{"formula": "Mg substituting for one Al atom at a depth of 5.3 Å in Al-terminated Al3Ta(110)", "xc": "rev-vdW-DF2", "height of Mg above the clean surface's top atoms [Å]": -5.33, "displacement of Mg from the lattice site [Å]": 0.01, "distance from Mg to the nearest Al [Å]": 2.72, "distance from Mg to the nearest Ta [Å]": 2.91, "Bader charge of Mg [e]": 1.45, "largest displacement of a host atom [Å]": 0.05}
{"formula": "substitutional Mg at a top-layer Si site of the Si-terminated tetragonal MoSi2(112) surface", "xc": "rev-vdW-DF2", "height of Mg above the clean surface's top atoms [Å]": 0.41, "displacement of Mg from the lattice site [Å]": 0.46, "distance from Mg to the nearest Si [Å]": 2.75, "distance from Mg to the nearest Mo [Å]": 2.75, "Bader charge of Mg [e]": 1.31, "largest displacement of a host atom [Å]": 0.18}
{"formula": "substitutional Mg at the Al site 4.3 Å below the Al/Rh-terminated RhAl(110) surface", "xc": "rev-vdW-DF2", "height of Mg above the clean surface's top atoms [Å]": -4.31, "displacement of Mg from the lattice site [Å]": 0.00, "distance from Mg to the nearest Rh [Å]": 2.60, "distance from Mg to the nearest Al [Å]": 2.97, "Bader charge of Mg [e]": 1.52, "largest displacement of a host atom [Å]": 0.07}
{"formula": "one Mg atom filling a single Ni vacancy 3.8 Å beneath the Si-terminated (111) facet of NiSi2", "xc": "rev-vdW-DF2", "remark": "metastable, as a structure with a displaced host atom lies lower", "height of Mg above the clean surface's top atoms [Å]": -3.57, "displacement of Mg from the lattice site [Å]": 0.24, "distance from Mg to the nearest Si [Å]": 2.53, "Bader charge of Mg [e]": 1.47, "largest displacement of a host atom [Å]": 0.56}
{"formula": "Mg in place of one W atom 3.1 Å below the W(100) surface", "xc": "rev-vdW-DF2", "height of Mg above the clean surface's top atoms [Å]": -3.07, "displacement of Mg from the lattice site [Å]": 0.01, "distance from Mg to the nearest W [Å]": 2.76, "Bader charge of Mg [e]": 1.50, "largest displacement of a host atom [Å]": 0.06}
{"formula": "substitutional Mg at a site 2.1 Å below the Ru(0001) surface", "xc": "rev-vdW-DF2", "height of Mg above the clean surface's top atoms [Å]": -2.07, "displacement of Mg from the lattice site [Å]": 0.01, "distance from Mg to the nearest Ru [Å]": 2.64, "Bader charge of Mg [e]": 1.50, "largest displacement of a host atom [Å]": 0.05}
{"formula": "Mg in place of one Cu atom in the top plane of the Cu(111) surface", "xc": "rev-vdW-DF2", "height of Mg above the clean surface's top atoms [Å]": 0.55, "displacement of Mg from the lattice site [Å]": 0.55, "distance from Mg to the nearest Cu [Å]": 2.64, "Bader charge of Mg [e]": 1.36, "largest displacement of a host atom [Å]": 0.04}
{"formula": "Al/Sc-terminated Al3Sc(111) with one Sc atom 4.9 Å below the surface replaced by Mg", "xc": "rev-vdW-DF2", "height of Mg above the clean surface's top atoms [Å]": -4.88, "displacement of Mg from the lattice site [Å]": 0.04, "distance from Mg to the nearest Al [Å]": 2.89, "Bader charge of Mg [e]": 1.49, "largest displacement of a host atom [Å]": 0.03}
{"formula": "substitutional Mg at a site 1.8 Å below the Ir(100) surface", "xc": "rev-vdW-DF2", "remark": "the real surface reconstructs, unlike this one", "height of Mg above the clean surface's top atoms [Å]": -1.88, "displacement of Mg from the lattice site [Å]": 0.06, "distance from Mg to the nearest Ir [Å]": 2.67, "Bader charge of Mg [e]": 1.55, "largest displacement of a host atom [Å]": 0.04}
{"formula": "Mg in place of one Al atom 2.1 Å below the Al/Co-terminated CoAl(110) surface", "xc": "rev-vdW-DF2", "height of Mg above the clean surface's top atoms [Å]": -2.10, "displacement of Mg from the lattice site [Å]": 0.02, "distance from Mg to the nearest Co [Å]": 2.46, "distance from Mg to the nearest Al [Å]": 2.83, "Bader charge of Mg [e]": 1.49, "largest displacement of a host atom [Å]": 0.10}
{"formula": "substitutional Mg at a site 2.2 Å below the Ta(110) surface", "xc": "rev-vdW-DF2", "remark": "run without spin, though it may be magnetic", "height of Mg above the clean surface's top atoms [Å]": -2.26, "displacement of Mg from the lattice site [Å]": 0.02, "distance from Mg to the nearest Ta [Å]": 2.87, "Bader charge of Mg [e]": 1.45, "largest displacement of a host atom [Å]": 0.07}
{"formula": "Mg substituting for one Si atom at a depth of 4.5 Å in Si-terminated IrSi(011)", "case": "lattice constants ordered b < a < c", "xc": "rev-vdW-DF2", "remark": "a whole plane shifted sideways, so it may depend on the slab's size", "height of Mg above the clean surface's top atoms [Å]": -4.50, "displacement of Mg from the lattice site [Å]": 0.46, "distance from Mg to the nearest Ir [Å]": 2.55, "distance from Mg to the nearest Si [Å]": 2.82, "Bader charge of Mg [e]": 1.50, "largest displacement of a host atom [Å]": 0.58}